- TiW4C5 (R-3m), (10-11) facet: r2SCAN meta-GGA surface energy per unit area 3.57 J m-2
- Al3H4C2(PO4)3 (P-1): HSE06 hybrid DFT E_f -2.13 eV/atom
- Tl2Pb2Te3 (R-3m): r2SCAN+rVV10 cell volume per atom 35.2 Å3/atom
- BiHgO2Cl (C2/c): r2SCAN+D4 magnetic moment per atom 0.00 Bohr magnetons per atom
- K3NbTeS3 (P1): r2SCAN+rVV10 cell volume per atom 31.3 Å3/atom
- CaMoO4 (I4_1/amd), (100) facet: r2SCAN meta-GGA VBM depth below vacuum 7.89 eV
- TlBaBiTeO6 (P4/nmm): HSE06 hybrid DFT computed direct band gap 3.23 eV
- K2InCr2HfSe8 (C2/m), (001) facet, slab: large: r2SCAN meta-GGA r²SCAN adsorption energy of H 0.04 eV, OH adsorption energy (r2SCAN) 0.72 eV, difference in adsorption energy (H minus OH) at the r2SCAN level -0.68 eV
- BaZn7Pd8F48 (P-1): r2SCAN0 E_f -2.02 eV/atom
- NiPtSi2 (P2_1/m), (11-1) facet, without spin polarization: r2SCAN meta-GGA surface energy per unit area 1.45 J m-2
- CuGeSiO5 (P21/m): r2SCAN+U+rVV10 theoretical density 4.30 g cm⁻³, formation energy with respect to competing phases 75 meV atom⁻¹
- Al2V3O8 (P4_32_12): r2SCAN meta-GGA site magnetic moment (max.) 1.28 Bohr magnetons, saturation magnetization 0.00 T, energy of the lowest non-ferromagnetic order relative to the ferromagnetic state -25 meV per magnetic atom
- LaBe12Si (Fm-3c): r2SCAN meta-GGA cell volume per atom 10.5 Å3/atom
- Rb3Ag2H4I4F5 (P-42m): r2SCAN meta-GGA computed band gap 3.03 eV
- Ca3Ge7Si5O27 (P1): HSE06 hybrid DFT E_f -2.34 eV/atom
- HfTiO4 (C2/m), (001) facet: r2SCAN meta-GGA H2O adsorption energy with the functional used in this calculation -0.85 eV, NH3 adsorption energy with the functional used in this calculation -1.06 eV, relative adsorption energy ΔΔE_ads(H2O − NH3) from the density functional employed in this trial 0.21 eV
- Al2Hf5N3 (R-3m), v_Al[0]: r2SCAN meta-GGA vacancy-induced change in total magnetic moment 0.00 Bohr magnetons
- ZrTaCN (P4/mmm): r2SCAN meta-GGA E_f -1.23 eV/atom
- ReTcO (P6_3mc): r2SCAN meta-GGA theoretical density 13.10 g cm⁻³, cohesive energy (E_coh) 6.13 eV/atom, total density of states (TDOS) at EF 0.251 per eV per atom
- Zr7C4N2S2 (P-3m1): r2SCAN meta-GGA cell volume per atom 14.5 Å3/atom
- SrCuSb (P63/mmc), no spin: r2SCAN+rVV10 E_f -0.83 eV/atom
- Sm5Pt2Sb (I4/mcm): r2SCAN meta-GGA cell volume per atom 27.0 Å3/atom
- CaGaGeN3 (Cc): HSE06 hybrid DFT computed direct band gap 3.85 eV, computed band gap with SOC 3.85 eV
- CuPS (Pnma): HSE06 hybrid DFT computed band gap 0.53 eV